Within HISS + one-dimensional multiphonon theory with HSE06 coupling, substitutional Ti on the Hf site in baddeleyite-type hafnium oxide (total magnetic moment 0 μB for q = 0 and 1 μB for q = -1) (remark: such values missed their lab check badly, and real capture can be far faster) is found to have a direct multiphonon capture cross-section at 300 K (electron capture at charge 0) of 1.3e-18 cm².

A carbon divacancy (V_C–V_C) in 4H-silicon carbide (hk configuration on C sites, total magnetic moment 0 μ_B for q = +2 and 1 μ_B for q = +1) was studied in DD-r2SCAN + one-dimensional multiphonon theory with HSE06 coupling (remark: such values missed their lab check badly, and real capture can be far faster), where its direct multiphonon capture cross-section at 300 K (hole capture at charge +1) equals 3.3e-20 cm².

Substitutional Sb on the Si site in alpha-quartz silica [P3₂21] (total magnetization (μB): 1 for q = 0, 0 for q = -1, metastable minimum for q = 0) was studied in r2SCAN + one-dimensional multiphonon theory with HSE06 coupling (remark: other routes probably dominate; such values missed their lab check badly, and real capture can be far faster), where its direct multiphonon capture cross-section at 300 K (hole capture at charge -1) equals 8.2e-20 cm².

Interstitial Ge in zinc-blende SiGe [F-43m] (an ordered alloy, net spin 0 μB at charge +2 and 1 μB at charge +1) was studied in DD-r2SCAN + one-dimensional multiphonon theory with HSE06 coupling (remark: one charge is never the lowest (negative U); from an extrapolated curve; other routes probably dominate; depends on where the coupling is taken; such values missed their lab check badly, and real capture can be far faster), where its direct multiphonon capture cross-section at 300 K (electron capture at charge +2) equals 1.7e-18 cm².